Simulation summary

PtTl2Br5Cl [I4mm] by PET-OMAD-S (machine-learned potential) => max. Γ phonon freq. (computed cell) 315.5 cm-1
Mg2PtRhCu4 [I4/mmm] by RPA@r²SCAN => mixing energy relative to MgRhCu2 and MgPtCu2 in the P4/mmm structure 10.71 meV per atom